compound & space group & functional & result \\
\hline
Ca2Pt2Sn3 & C2/m & r2SCAN & plasma frequency 4.47 eV; rms electron group velocity at E_F 6.61 ×10⁵ m/s; ρ_0 × λ 17.2 ×10⁻¹⁶ Ω m²; min. plasma freq. 4.04 eV; highest plasma frequency ω_p in any direction 4.88 eV; figure of merit ρλ along the optimal transport axis 14.5 ×10⁻¹⁶ Ω m² \\
magnesium silicide (Mg2Si) & P4/nmm & r2SCAN & 3p-projected local density of states at the Fermi level per eV per silicon atom 0.56 \\
Mg6ZnFeO8 & Cmmm & HSE06 & magnitude of the largest Fe magnetic moment within atomic spheres 3.43 μB \\
Tl2ZrI4Cl2 & C2/m & r2SCAN+rVV10 & electron mass parallel to the b-axis 0.76 m₀; conduction-band effective mass at 7° from the c axis 0.91 m₀; electron effective mass at 7° from the normal to the bc plane 4.3 m₀ \\